First-principles data

β-TaBiO₄; r²SCAN; high-frequency dielectric constant ε∞ (r2SCAN) 5.61
LuAlO₃ (lutetium aluminum oxide) (Pnma); r²SCAN; high-frequency dielectric constant ε∞ (r2SCAN) 3.83
Ba₃GaN₃ (barium gallium nitride) (P6₃/m); r²SCAN; high-frequency dielectric constant ε∞ (r2SCAN) 6.81
ilmenite SnZnO₃; r²SCAN; high-frequency dielectric constant ε∞ (r2SCAN) 4.35
orthorhombic K₃SbS₄; r²SCAN; high-frequency dielectric constant ε∞ (r2SCAN) 3.71
TiGeO₄ (Cmmm); r²SCAN; high-frequency dielectric constant ε∞ (r2SCAN) 5.37
Na₃AgSe₂ (sodium silver selenide) (Ibam); r²SCAN; high-frequency dielectric constant ε∞ (r2SCAN) 4.09
PtK₂As₂Se₆ (P3̄); r²SCAN; high-frequency dielectric constant ε∞ (r2SCAN) 8.24
ordered CdSe₀.₈S₀.₂ (Imm2); r²SCAN; high-frequency dielectric constant ε∞ (r2SCAN) 6.31
In₂TeSe₂ (Cc); r²SCAN; high-frequency dielectric constant ε∞ (r2SCAN) 8.50
CdGe₂O₅ (P1̄); r²SCAN; high-frequency dielectric constant ε∞ (r2SCAN) 3.88
MgCN2 (R-3m); r²SCAN; high-frequency dielectric constant ε∞ (r2SCAN) 3.21
ZnAl₂S₄ (zinc aluminum sulfide) (I4̄); r²SCAN; high-frequency dielectric constant ε∞ (r2SCAN) 4.74
K₂SiAs₂ (Ibam); r²SCAN; high-frequency dielectric constant ε∞ (r2SCAN) 5.62
gamma-AgI; r²SCAN; high-frequency dielectric constant ε∞ (r2SCAN) 4.69 [lab value: electronic permittivity 4.9 (zincblende)]
Li₄Sn₃O₈ (lithium tin oxide) (R3̄m); r²SCAN; high-frequency dielectric constant ε∞ (r2SCAN) 3.27